Calculated properties

NaSbO2F2 (P21/c) by r2SCAN shifted to the HSE06 gap => direct absorption edge (α = 1 μm⁻¹) 4.80 eV, calculated absorption onset relative to the band gap 0.26 eV, direct absorption edge (α = 10 μm⁻¹) 5.46 eV, direct-transition absorption coefficient α(589 nm) 0.00 per μm, η_max of an ideal 0.5 μm thick solar cell (direct transitions only) 0.0 %
LaScPt2Sn2 (P-3m1) by r2SCAN => mean Bader basin volume V_Bader of La 23.3 Å^3, mean Bader basin volume V_Bader of Sc 11.0 Å^3, mean Bader basin volume V_Bader of Pt 27.3 Å^3, mean Bader basin volume V_Bader of Sn 22.9 Å^3
Sr3Br5Cl (P2/m) by r2SCAN+rVV10 => effective mass of electrons 0.39 m_e
TiNiPtGa (F-43m) by r2SCAN => N(EF) 0.78 per eV per atom
BaPb3Ti4O12 (Pmm2) by r2SCAN shifted to the HSE06 gap => direct absorption edge (α = 1 μm⁻¹) 3.87 eV, calculated absorption onset relative to the band gap 0.75 eV, direct absorption edge (α = 10 μm⁻¹) 4.35 eV, direct-transition absorption coefficient α(589 nm) 0.00 per μm, η_max of an ideal 0.5 μm thick solar cell (direct transitions only) 0.2 %
KLi2LaBr6 (R3) by r2SCAN + SOC => VB spin splitting 10 meV, VB spin-splitting coefficient α 0.13 eV Å, conduction-band spin splitting Δc 9 meV
AgAl8 (I4/mmm) by r2SCAN => Ag 4d electron count per atom (filled states) 9.7, mean energy of the filled silver 4d states measured from the Fermi level -6.09 eV, Al 3p electron count per atom (filled states) 2.1, mean energy of the filled aluminum 3p states measured from the Fermi level -4.45 eV
AlTeSe4 (P2/m) by r2SCAN+rVV10 => real part of the dielectric constant at a wavelength of 633 nm 13, imaginary part of the dielectric function at 633 nm 7.4
SrNi4Ga8 (I4/mmm) by r2SCAN => L* value 77, a* 0.00, CIELAB yellow-blue coordinate b* -1, C* value in CIELAB color space 1
LaPtAgSn2 (P4/nmm) by r2SCAN => mean net atomic charge of La from Bader analysis 1.60 e, mean net atomic charge of Pt from Bader analysis -1.52 e, mean net atomic charge of Ag from Bader analysis -0.45 e, mean net atomic charge of Sn from Bader analysis 0.18 e
BaPd2Ga5 (Immm) by r2SCAN => absorptive part of the interband relative permittivity at 3 eV 9.0, absorptive part of the interband relative permittivity at 5 eV 6.5
CdSbSe2Cl (C2/m) by r2SCAN+rVV10 => effective mass of electrons 0.30 m_e
thallium manganese chloride (Pnma) by r2SCAN+U+rVV10 shifted to the HSE06 gap => index of refraction along a at a wavelength of 589 nm 2.05, b-axis refractive index at 589 nm 2.07, n (E ∥ c, λ = 589 nm) 2.05; vs experiment: TlMnCl3 (G0, cubic perovskite, Pm-3m): refractive index 1.9459 (at 577 nm, 337 K), refractive index 1.9527 (at 546.1 nm, 337 K)
Sb2OTe2 (C2/m) by r2SCAN+rVV10 => Pugh's ratio B/G 1.66, longitudinal wave velocity 2.83 km/s, transverse speed of sound 1.63 km/s, mean sound velocity vm 1.81 km/s, characteristic Debye temperature Θ 178 K, lower limit of lattice thermal conductivity 0.37 W/(m K)
Zr4CoP (P4/mcc) by r2SCAN => reflectance (λ = 450 nm) 52 %, reflectance (λ = 550 nm) 55 %, reflectance (λ = 633 nm) 55 %, reflectance (λ = 650 nm) 56 %
AlCr2S4 (Fd-3m) by r2SCAN => shear modulus G 37.3 GPa, elastic modulus (E) 98.2 GPa, Poisson's ratio ν 0.32, ρ 3.40 g cm⁻³, bulk modulus 88.6 GPa, elastic anisotropy index Aᵁ 0.78